DFT results

With r²SCAN, we obtain for tetragonal Ti4Ni2Cu2Hg3 (No. 139) a V/N of 15.7 Å³ per atom.
With optB86b-vdW, we obtain for defect chalcopyrite cadmium gallium selenide a formation energy per atom of -0.59 eV per atom.
With GGA-PBE, we obtain for tetragonal CsCeRh5As2 (No. 123) a V/N of 21.3 Å³ per atom.
Calculations on the (112) surface plane of tetragonal YbNi2B2C (ytterbium nickel borocarbide) (No. 139) (no spin) with r²SCAN yield a surface energy of 1.72 J/m2.
Calculations on PbAsO3Cl (R-3) with r²SCAN with spin-orbit coupling yield a VBM spin splitting (r2SCAN) of 0.000 meV, a Rashba parameter at the VBM (r2SCAN) of 0.00 eV Å, a spin splitting at the bottom of the conduction band with the r2SCAN meta-GGA of 0.000 meV, a r²SCAN conduction-band-edge Rashba constant of 0.00 eV Å and a valley splitting at the valence band maximum (r2SCAN) of 0.000 meV.
Calculations on orthorhombic CaLu2O4 (No. 62) with r²SCAN yield a formation energy per atom of -3.65 eV per atom.
Calculations on Si: silicon with 1 B and 1 F added, and 3 Si removed, in charge state −1, structure a322f1 with PBEsol yield a relative energy (starting structure = 0) of -0.13 eV.
Calculations on cubic Cs2BeSiO4 (No. 216) with r²SCAN yield a formation energy per atom of -2.56 eV per atom.
Calculations on Na2MgBeH6 (Fm-3m) with HSE yield a calculated direct gap Eg^dir of 3.35 eV.
With r²SCAN, we obtain for orthorhombic CsRbSn2I5Cl (No. 26) a formation energy per atom of -1.14 eV per atom.
Calculations on ThRu3B2 (P6/mmm) with r²SCAN yield a magnetization M of 0.00 μ_B/atom.
Calculations on a neutral O vacancy in cubic Ba2MnTeO6 (No. 225) (O-rich) with r²SCAN+U yield a defect formation energy of 3.59 eV.